DFT results

SnGeSi₂O₈ (P3, #143) by DFT-HSE06 (remark: doubtful: it includes the strain energy of another functional's geometry) → energy of mixing ΔE_mix (reference states: GeSiO₄ and SnSiO₄, both in space group P321) -7.917 meV per atom